[HSE06@PBE] NaCl, (001) film, about 14 Å thick: ionization energy = 7.71 eV
[HSE06+D3(BJ)] BiSb3Te6 [Pm], sheet, 1 layer: ionization energy = 5.26 eV
[r²SCAN] Ga2AlP3, (010) film, about 12 Å thick ({110} on the underlying cubic axes): ionization energy = 5.82 eV
[PBE+D3(BJ)] CdI2-type MgI2 [P-3m1], sheet, 2 layers: ionization energy = 6.32 eV